Computed values

We ran r2SCAN on GdScO<sub>3</sub> (gadolinium scandate) in R-3c, no. 167 and found that its density ρ is 6.58 g cm⁻³. Experiment gives GdScO3 (perovskite, Pnma) a density of 6.638 g/cm³ (from unit-cell volume).
We ran r2SCAN on C2 Ti2 Zr1 in R-3m, no. 166 (remark: elastically unstable) and found that its density ρ is 5.21 g cm⁻³.
We ran r2SCAN on Ni1 Si1 V2 in P4/mmm, no. 123 (remark: elastically unstable) and found that its density ρ is 6.43 g cm⁻³.
When Co1 Ga2 Ru1 Y1 in I-4m2, no. 119 is calculated with r2SCAN, the density ρ is 7.57 g cm⁻³.
We ran r2SCAN on Au1 C2 La2 in C2/c, no. 15 (remark: elastically unstable) and found that its density ρ is 7.58 g cm⁻³.
We ran r2SCAN on AlTa4Se8 in F-43m and found that its density ρ is 8.08 g cm⁻³.
When In1 O6 Pd1 Te1 in P4<sub>2</sub>nm, no. 102 is calculated with r2SCAN, the density ρ is 6.87 g cm⁻³.
When Bi2 Co1 Ni1 O6 in P2<sub>1</sub>/c, no. 14 is calculated with r2SCAN+U, the density ρ is 9.30 g cm⁻³.